First-principles data

Crystal, Space group, System, Functional, Remark, Photon energy at which absorption reaches 1 per μm [eV]
Ag5Au3S4, R-3m, "gap: HSE06, wavelength: 800, thickness: 500", "r2SCAN with independent particles and HSE06's gap, where absorption reaches 1 per μm", -, 2.20
Ge2ICl3, Pm, "gap: HSE06, wavelength: 589, thickness: 500", "r2SCAN with independent particles and HSE06's gap, where absorption reaches 1 per μm", "by direct transitions alone, 0.08 eV above the indirect gap", 1.76
zinc-blende ZnTe, -, -, "r2SCAN+rVV10 with independent particles and r2SCAN+rVV10's gap, where absorption reaches 1 per μm", -, 1.88
gallium niobate (GaNbO4), C2/m, -, "r2SCAN with independent particles and HSE06's gap, where absorption reaches 1 per μm", "by direct transitions alone, 0.38 eV above the indirect gap", 5.50
cesium tetrachloropalladate(II) (Cs2PdCl4), P4/mmm, -, "r2SCAN+rVV10 with independent particles and HSE06's gap, where absorption reaches 1 per μm", -, 4.51
HgAsS3, P-1, "gap: HSE06, wavelength: 589, thickness: 500", "r2SCAN with independent particles and HSE06's gap, where absorption reaches 1 per μm", "by direct transitions alone, 0.48 eV above the indirect gap", 2.78
B2O3, C2, "gap: HSE06, wavelength: 200, thickness: 500", "r2SCAN+rVV10 with independent particles and HSE06's gap, where absorption reaches 1 per μm", "by direct transitions alone, 0.23 eV above the indirect gap", 8.45
monoclinic Cu2SiS3, -, -, "r2SCAN+rVV10 with independent particles and HSE06's gap, where absorption reaches 1 per μm", -, 2.63
hexagonal lithium antimonide, -, -, "r2SCAN with independent particles and r2SCAN's gap, where absorption reaches 1 per μm", "by direct transitions alone, 1.47 eV above the indirect gap", 2.33
bismuth selenobromide (BiSeBr), Pnma, -, "r2SCAN+rVV10 with independent particles and r2SCAN+rVV10's gap, where absorption reaches 1 per μm", "by direct transitions alone, 0.15 eV above the indirect gap", 2.02
tin monoxide (SnO), Fm-3, -, "r2SCAN with independent particles and HSE06's gap, where absorption reaches 1 per μm", "by direct transitions alone, 0.11 eV above the indirect gap", 3.44
UO2F2, R-3m, -, "r2SCAN+rVV10 with independent particles and HSE06's gap, where absorption reaches 1 per μm", 0.43 eV above the gap, 5.43
InAl2P3, Imm2, "gap: HSE06, wavelength: 589, thickness: 500", "r2SCAN+rVV10 with independent particles and HSE06's gap, where absorption reaches 1 per μm", "by direct transitions alone, 1.01 eV above the indirect gap", 3.21
LuScSe3, R-3, "gap: own, wavelength: 589, thickness: 500", "r2SCAN with independent particles and optB88-vdW's gap, where absorption reaches 1 per μm", "by direct transitions alone, 0.20 eV above the indirect gap", 1.66
NaCuIn2O4, P-3m1, -, "r2SCAN with independent particles and HSE06's gap, where absorption reaches 1 per μm", "by direct transitions alone, 2.31 eV above the indirect gap", 3.92
Ca3SbH(BH4)2, P21, "gap: HSE06, wavelength: 589, thickness: 500", "r2SCAN with independent particles and HSE06's gap, where absorption reaches 1 per μm", -, 2.74